DFT results

the gas-phase reaction Al(CH2CHCH2)I2 → AlHI2 + CH2CCH2 was studied in optB88-vdW//PBE0-D3(BJ) (remark: not checked against measurements), where its reaction enthalpy at 298 K equals 151.6 kJ/mol. Within PBE0-D3(BJ)//ωB97X-D3(BJ), the gas-phase ligand exchange WH2Cp2 + AlCl3 → WHCp2Cl + AlHCl2 (remark: not checked against measurements) is found to have a reaction enthalpy at 298 K of 79.7 kJ/mol. Within PBE0-D3(BJ)//ωB97X-D3(BJ), the reaction in which gaseous RhCl(CO)2 and Al(N(CH3)2)3 swap ligands to produce gaseous Rh(N(CH3)2)(CO)2 and Al(N(CH3)2)2Cl (remark: not checked against measurements) is found to have a reaction enthalpy at 298 K of -20.2 kJ/mol. Within r²SCAN-D4//ωB97X-D3(BJ), the protolytic elimination of HCl from CuCl + HCOOH to form Cu(HCOO) in the gas phase (remark: the same calculation in ωB97M-V missed its lab check on transition metals' reaction enthalpies) is found to have a reaction enthalpy at 298 K of 42.1 kJ/mol. Within PW6B95-D3(BJ)//ωB97X-D3(BJ), the formation of Rh(SiH3)2Cl(CO) from RhCl(CO) and Si2H6 by gas-phase oxidative addition (remark: the same calculation in ωB97M-V missed its lab check on transition metals' reaction enthalpies) is found to have a reaction enthalpy at 298 K of -235.0 kJ/mol. the gas-phase ligand exchange NiCp2 + AlH3 → NiHCp + AlH2Cp was studied in PBE0-D3(BJ)//ωB97X-D3(BJ) (remark: not checked against measurements), where its reaction enthalpy at 298 K equals 77.7 kJ/mol. Within PBE0-D3(BJ), the gas-phase reaction ZrEt4 + NH3 → ZrEt3(NH2) + C2H6 (remark: not checked against measurements) is found to have a reaction enthalpy at 298 K of -117.7 kJ/mol and a reaction entropy at 298 K and 1 bar of 4 J/(mol K). Within r²SCAN-D4//ωB97X-D3(BJ), the gas-phase insertion HfCl4 + SiCl2 → Hf(SiCl3)Cl3 (remark: the same calculation in ωB97M-V missed its lab check on transition metals' reaction enthalpies; the bond is only partly broken in the product) is found to have a reaction enthalpy at 298 K of -49.4 kJ/mol. the gas-phase reaction SiMe2(NMe2)2 + H2O → SiMe2(NMe2)(OH) + HNMe2 was studied in ωB97M-V//PBE0-D3(BJ) (remark: not checked against measurements), where its reaction enthalpy at 298 K equals -42.3 kJ/mol, its Gibbs energy of reaction at 298 K and 1 bar equals -51 kJ/mol, its Gibbs energy of reaction at 500 K and 1 bar equals -58 kJ/mol and its Gibbs energy of reaction at 700 K and 1 bar equals -66 kJ/mol. the gas-phase reaction SiH2Me2 + HF → SiH2MeF + CH4 was studied in PBE0-D3(BJ), where its reaction enthalpy at 298 K equals -128.2 kJ/mol and its reaction entropy at 298 K and 1 bar equals 2 J/(mol K). Within ωB97M(2)//PBE0-D3(BJ), the gas-phase reaction MoO2Br2 + H2 → MoO2HBr + HBr (remark: not checked against measurements) is found to have a reaction enthalpy at 298 K of 133.7 kJ/mol. the gas-phase reaction AlH2(CH3CH(CH3)O) → AlH2 + CH3CH(CH3)O was studied in rev-vdW-DF2//PBE0-D3(BJ) (remark: not checked against measurements), where its reaction enthalpy at 298 K equals 464.4 kJ/mol. the bimolecular gas-phase exchange ZnCl2 + SiH2Cl2 → ZnHCl + SiHCl3 was studied in CCSD(T)//ωB97X-D3(BJ) (remark: not checked against measurements), where its reaction enthalpy at 298 K equals 24.3 kJ/mol. the gas-phase reaction CrO2(OiPr)2 → CrO2(OH)(OiPr) + propene was studied in PBE0-D3(BJ) (remark: not checked against measurements), where its reaction enthalpy at 298 K equals 89.1 kJ/mol and its reaction entropy at 298 K and 1 bar equals 189 J/(mol K). Within r²SCAN-D4//PBE0-D3(BJ), the gas-phase reaction Sn(OMe)4 + H2S → Sn(OMe)3(SH) + MeOH (remark: not checked against measurements) is found to have a reaction enthalpy at 298 K of -40.1 kJ/mol. the gas-phase reaction CHCNH2 → CHCNH + H was studied in ωB97M(2)//PBE0-D3(BJ), where its reaction enthalpy at 298 K equals 364.9 kJ/mol. the gas-phase reaction cyclo[CH2CH2CH2CH2CH2CH2] → cyclo[CH2CH2CH2CH2CHCH] + H2 was studied in RPBE//PBE0-D3(BJ) (remark: not checked against measurements), where its reaction enthalpy at 298 K equals 97.6 kJ/mol. the formation of RuH(C6H6)(NH2) from Ru(C6H6) and NH3 by gas-phase oxidative addition was studied in r²SCAN-D4//ωB97X-D3(BJ) (ωB97X-V for some structures) (remark: the same calculation in ωB97M-V missed its lab check on transition metals' reaction enthalpies), where its reaction enthalpy at 298 K equals -192.7 kJ/mol. the gas-phase reaction RuOF3 → RuF3 + O was studied in ωB97M-V//PBE0-D3(BJ) (remark: not checked against measurements), where its reaction enthalpy at 298 K equals 366.7 kJ/mol. the gas-phase reaction Ga(nPr)3 → GaH(nPr)2 + propene was studied in PBE0-D3(BJ) (remark: not checked against measurements), where its reaction enthalpy at 298 K equals 114.1 kJ/mol and its reaction entropy at 298 K and 1 bar equals 190 J/(mol K). Within PBE0-D3(BJ)//ωB97X-D3(BJ), the gas-phase silylation Al(CH3)2Cl + SiH4 → Al(SiH3)(CH3)2 + HCl (remark: not checked against measurements) is found to have a reaction enthalpy at 298 K of 160.3 kJ/mol. Within RPBE//PBE0-D3(BJ), the gas-phase reaction Al(N(CH3)2)2(Me-amd) → Al(N(CH3)2)(Me-amd) + N(CH3)2 (Me-amd: N,N'-dimethylacetamidinate) (remark: not checked against measurements) is found to have a reaction enthalpy at 298 K of 315.8 kJ/mol. the gas-phase reaction SbH2(NHtBu) → SbH2(NH2) + Me2C=CH2 was studied in ωB97M-V//PBE0-D3(BJ) (remark: not checked against measurements), where its reaction enthalpy at 298 K equals 64.8 kJ/mol, its Gibbs energy of reaction at 298 K and 1 bar equals 10 kJ/mol, its Gibbs energy of reaction at 500 K and 1 bar equals -27 kJ/mol and its Gibbs energy of reaction at 700 K and 1 bar equals -64 kJ/mol. the gas-phase reaction Nb(NtBu)(NMe2)3 → Nb(NtBu)H(NMe2)2 + MeN=CH2 was studied in PBE0-D3(BJ) (remark: not checked against measurements), where its reaction enthalpy at 298 K equals 191.5 kJ/mol and its reaction entropy at 298 K and 1 bar equals 187 J/(mol K). the gas-phase reaction Sn(NEt2)4 + H2S → Sn(NEt2)3(SH) + HNEt2 was studied in ωB97M(2)//PBE0-D3(BJ) (remark: not checked against measurements), where its reaction enthalpy at 298 K equals -63.5 kJ/mol. Within PBE0-D3(BJ)//ωB97X-D3(BJ), the insertion reaction ZrF4 + SiCl2 → Zr(SiCl2F)F3 in the gas phase (remark: the same calculation in ωB97M-V missed its lab check on transition metals' reaction enthalpies) is found to have a reaction enthalpy at 298 K of -66.8 kJ/mol. Within ωB97M(2)//PBE0-D3(BJ), the gas-phase reaction NbH(OEt)4 → Nb(OEt)3 + EtOH (remark: not checked against measurements) is found to have a reaction enthalpy at 298 K of 206.7 kJ/mol. the gas-phase reaction Al(Me-amd)(C2H5)2 → AlH(Me-amd)(C2H5) + C2H4 (Me-amd: N,N'-dimethylacetamidinate) was studied in optB88-vdW//PBE0-D3(BJ) (remark: the same calculation in ωB97M-V missed its lab check), where its reaction enthalpy at 298 K equals 111.4 kJ/mol. the insertion reaction In(CH3)3 + SiF2 → In(SiF2CH3)(CH3)2 in the gas phase was studied in r²SCAN-D4//ωB97X-D3(BJ), where its reaction enthalpy at 298 K equals -198.3 kJ/mol. the gas-phase reaction SiH3Br → SiH3 + Br was studied in CCSD(T)//PBE0-D3(BJ) (remark: not checked against measurements), where its reaction enthalpy at 298 K equals 381.0 kJ/mol. the gas-phase reaction Hf(MeCp)2(CH3)2 + cyclo[OSiH2OSiH2] → Hf(OSiH2OSiH2CH3)(MeCp)2(CH3) (second reactant: a molecular model of a siloxane ring of two Si; surface modeled: silica) was studied in r²SCAN-D4//ωB97X-D3(BJ) (remark: not checked against measurements), where its reaction enthalpy at 298 K equals -226.6 kJ/mol. Within RPBE//PBE0-D3(BJ), the gas-phase reaction Al(C2H5)2(dmap) → Al(CH3N(CH2)CH2CH(CH3)O)(C2H5) + C2H6 (dmap: 1-dimethylamino-2-propoxide) (remark: not checked against measurements) is found to have a reaction enthalpy at 298 K of 45.2 kJ/mol.